{"compound": "strontium lanthanum oxide SrLa₂O₄", "space_group": "Pnma", "method": "DFT-r2SCAN", "Sr RMS displacement per axis at 0 K [angstrom]": 0.044, "La RMS displacement per axis at 0 K [angstrom]": 0.034, "O RMS displacement per axis at 0 K [angstrom]": 0.064}
{"compound": "hexagonal samarium(III) oxide", "space_group": "P-3m1", "method": "DFT-r2SCAN", "Sm RMS displacement per axis at 0 K [angstrom]": 0.031, "O RMS displacement per axis at 0 K [angstrom]": 0.058}
{"compound": "La3(TeO6)(BO3)", "space_group": "P63", "method": "DFT-r2SCAN", "La RMS displacement per axis at 0 K [angstrom]": 0.033, "B RMS displacement per axis at 0 K [angstrom]": 0.052, "Te RMS displacement per axis at 0 K [angstrom]": 0.029, "O RMS displacement per axis at 0 K [angstrom]": 0.059}
{"compound": "potassium lutetium sulfide", "space_group": "R-3m", "method": "DFT-r2SCAN", "K RMS displacement per axis at 0 K [angstrom]": 0.060, "Lu RMS displacement per axis at 0 K [angstrom]": 0.034, "S RMS displacement per axis at 0 K [angstrom]": 0.051}
{"compound": "3R-tantalum(IV) selenide", "method": "r²SCAN+rVV10", "Ta RMS displacement per axis at 0 K [angstrom]": 0.031, "Se RMS displacement per axis at 0 K [angstrom]": 0.038}
{"compound": "Mg₂GaO₂(BO₃)", "space_group": "Pbam", "method": "DFT-r2SCAN", "Mg RMS displacement per axis at 0 K [angstrom]": 0.048, "Ga RMS displacement per axis at 0 K [angstrom]": 0.036, "B RMS displacement per axis at 0 K [angstrom]": 0.049, "O RMS displacement per axis at 0 K [angstrom]": 0.051}
{"compound": "Ni₃Cu intermetallic", "space_group": "P4/mmm", "method": "DFT-r2SCAN", "Ni RMS displacement per axis at 0 K [angstrom]": 0.039, "Cu RMS displacement per axis at 0 K [angstrom]": 0.039}
{"compound": "NiMnO₂(OH)", "space_group": "Cmc2₁", "method": "r²SCAN+U", "Ni RMS displacement per axis at 0 K [angstrom]": 0.039, "Mn RMS displacement per axis at 0 K [angstrom]": 0.038, "O RMS displacement per axis at 0 K [angstrom]": 0.054, "H RMS displacement per axis at 0 K [angstrom]": 0.117}
{"compound": "GaSiSe", "space_group": "R-3m", "method": "r²SCAN+rVV10", "Ga RMS displacement per axis at 0 K [angstrom]": 0.044, "Si RMS displacement per axis at 0 K [angstrom]": 0.049, "Se RMS displacement per axis at 0 K [angstrom]": 0.043}
{"compound": "zinc-blende manganese(II) selenide", "space_group": "F-43m", "method": "DFT-r2SCAN", "Mn RMS displacement per axis at 0 K [angstrom]": 0.053, "Se RMS displacement per axis at 0 K [angstrom]": 0.047}
{"compound": "calcium nitride chloride", "space_group": "R-3m", "method": "DFT-r2SCAN", "Ca RMS displacement per axis at 0 K [angstrom]": 0.048, "N RMS displacement per axis at 0 K [angstrom]": 0.060, "Cl RMS displacement per axis at 0 K [angstrom]": 0.056}
{"compound": "calcium indium phosphide Ca₃In₂P₄", "space_group": "Pnnm", "method": "DFT-r2SCAN", "Ca RMS displacement per axis at 0 K [angstrom]": 0.055, "In RMS displacement per axis at 0 K [angstrom]": 0.039, "P RMS displacement per axis at 0 K [angstrom]": 0.052}